Simulation summary

| crystal | space group | case | functional | result |
|---|---|---|---|---|
| Mn2Co3Si | Cmmm | -1.5% biaxial strain in the (001) plane | PBEsol+DMFT | largest paramagnetic-state d-shell local moment at long times 3.370 μ_B; largest instantaneous d-shell moment m_inst 3.565 μ_B |
| Hf₂Co₂Zn | #71 | - | PBEsol+DMFT | largest paramagnetic-state d-shell local moment at long times 0.150 μ_B; largest instantaneous d-shell moment m_inst 1.413 μ_B; quasiparticle mass enhancement 1/Z 1.193 |
| Ca3Fe2O5I2 | I4/mmm | - | PBEsol+DMFT | largest paramagnetic-state d-shell local moment at long times 4.619 μ_B; largest instantaneous d-shell moment m_inst 4.654 μ_B |
| Rh₅Ag₃ | #25 | in the unit cell of Co₅Ag₃ | PBEsol+DMFT | largest paramagnetic-state d-shell local moment at long times 0.196 μ_B; largest instantaneous d-shell moment m_inst 1.298 μ_B; quasiparticle mass enhancement 1/Z 1.256 |